formula & space group & method & result \\
\hline
YVI5 & P2/c & r2SCAN+U+rVV10 & mean atomic volume 37.9 Å³/atom \\
CrAu$_{7}$Bi & R3m, no. 160 & DFT (r2SCAN) & density 16.08 g/cc; E$_{compound}$ − E$_{competing}$ phases 38 meV per atom; cohesive energy 3.31 eV atom⁻¹; density of states at the Fermi energy 0.28 per eV per atom \\